GeBiSbTe4, 2D form, under an in-plane biaxial strain of +1.2% / HSE06 / mean nearest-neighbour (NN) spacing 2.939 Å / separation of the outermost nuclei along the surface normal 11.12 Å / shortest bond length from Bi to its first coordination sphere 3.090 Å / longest center-to-vertex distance in the Bi coordination polyhedron 3.185 Å
Fe2PdMn6 (C2/m), on the lattice of Fe2PdNi6 / PBEsol (remark: doubtful) / mean nearest-neighbour (NN) spacing 2.400 Å / average Mn-site bond length (12 nearest neighbors) 2.495 Å
Sn3Nb5C (P6_3/mcm, no. 193), cell parameters taken from Nb5Al3C / r²SCAN / mean nearest-neighbour (NN) spacing 2.477 Å / average Sn-site bond length (11 nearest neighbors) 2.858 Å
CdPd6 (R-3, no. 148), cell parameters taken from Pd6In / r²SCAN / mean nearest-neighbour (NN) spacing 2.684 Å / average Cd-site bond length (8 nearest neighbors) 2.775 Å
Au3TeSe3Br (R3m, no. 160), cell parameters taken from Ag3TeSe3Br / r²SCAN (remark: doubtful: the cell's symmetry or starting geometry may have kept it from a lower structure) / mean nearest-neighbour (NN) spacing 2.628 Å / average Au-site bond length (4 nearest neighbors) 2.693 Å
VTiMoS6 (P3m1), on the lattice of WTiMoS6 / r²SCAN+D3(BJ) / mean nearest-neighbour (NN) spacing 2.393 Å / average V-site bond length (6 nearest neighbors) 2.367 Å
chalcopyrite lithium gallium diselenide, cell parameters taken from LiAlSe2 / HSE06 / mean nearest-neighbour (NN) spacing 2.442 Å / average Ga-site bond length (4 nearest neighbors) 2.411 Å
TaZrScO6 (P4_2nm, no. 102), under +1.5% shear between [001] and [110] / r²SCAN / mean nearest-neighbour (NN) spacing 2.018 Å / shortest bond length from Sc to its first coordination sphere 2.103 Å / longest center-to-vertex distance in the Sc coordination polyhedron 2.142 Å
lead(II) zirconate (PbZrO3) (R-3, no. 148), [0001] axis strained by +1.5%, remaining dimensions unchanged / r²SCAN / mean nearest-neighbour (NN) spacing 2.136 Å / shortest bond length from Zr to its first coordination sphere 2.098 Å / longest center-to-vertex distance in the Zr coordination polyhedron 2.112 Å
RhCu3 (I4/mmm), +1.2% shear strain between [100] and [001] / r²SCAN / mean nearest-neighbour (NN) spacing 2.555 Å / shortest bond length from Cu to its first coordination sphere 2.553 Å / longest center-to-vertex distance in the Cu coordination polyhedron 2.614 Å
IrFe4 (I4/m, no. 87), +2.4% (100) biaxial strain, out-of-plane dimension fixed / PBEsol / mean nearest-neighbour (NN) spacing 2.484 Å / shortest bond length from Ir to its first coordination sphere 2.553 Å / longest center-to-vertex distance in the Ir coordination polyhedron 2.903 Å
CdPdLa2Sb2O2 (P-4m2, no. 115), cell parameters taken from La2PdZnSb2O2 / r²SCAN / mean nearest-neighbour (NN) spacing 2.582 Å / average Cd-site bond length (8 nearest neighbors) 2.847 Å